Calculated properties

ScTa<sub>5</sub> (#189) by M06-SX => calculated band gap 0.00 eV
TlHBr (Immm) by HSE06+BSE => binding energy of the lowest direct exciton 0.591 eV, energy of the lowest bright exciton 2.858 eV, refractive index at 589 nm with excitons 2.417
α-ditantalum carbide (#164) by DFT-PBEsol => resistivity from phonons at 300 K (in the basal plane) 15.85 μΩ cm, resistivity from phonons at 300 K (along c) 12.82 μΩ cm, electron-phonon coupling constant λ 0.180, electrons' mean free path at 300 K 17.55 nm; vs observed: resistivity = 49 μΩ cm (293 K)
WPt (#51) by LAK => volume 15.5 Å³/atom